Computed values

Task: estimate the GFN1-xTB (tight binding) result for In substituting for Nb (site 2 of 2) in Nb2WMoS8 (space group Pmm2) (1 in 4) (remark: doubtful: it relaxed to a cell whose proportions differ from the given one's by over 8%).
Answer: electronic density of states near the Fermi level (within about 0.4 eV) 0.518 states/eV per atom

Q: What does GGA-PBEsol give for fluorite-type PtGa2?
A: The a-axis length is 5.930 Å.
Experimentally, PtGa2 (Fm-3m) has a = 5.911 Å (fluorite).

Task: estimate the PBE+D3(BJ) result for an atomically thin sheet of Bi2Sb4Se6Te3 (space group C2/m) (1 layer).
Answer: direction-averaged hole mass m_h (harmonic mean) 1.010 m_0

Task: estimate the GGA-PBE result for the (0 1 0) surface of Ta2NbCN2 (space group Amm2) (4.6 Å film).
Answer: surface formation energy 3.2 J/m^2

Q: What does GGA-PBEsol give for Cu (space group Fm-3m)?
A: The a-axis length is 3.567 Å, the calculated density is 9.303 g/cm^3, the average nearest-neighbor distance is 2.522 Å and the closest atom–atom distance is 2.522 Å.
Measurements on it find a = 3.608 Å (fcc, 293 K) and a density of 8960 kg/m³ (at STP).

Task: estimate the GGA-PBE result for Cl substituting for O in cuprite dicopper oxide (1 in 8) (remark: doubtful).
Answer: avg. dopant–NN distance (4 neighbors) 2.230 Å

Task: estimate the PBE+D3 result for HgCd2S2Se (space group P3m1) (remark: doubtful: the gap is so narrow that the bands may be crossed or inverted).
Answer: calculated lowest direct bandgap 0.076 eV

Q: What does GGA-PBE give for the (0 1 0) surface of Ta2WMo2 (space group Cm) (4.5 Å film)?
A: The surface formation energy is 2.8 J/m^2.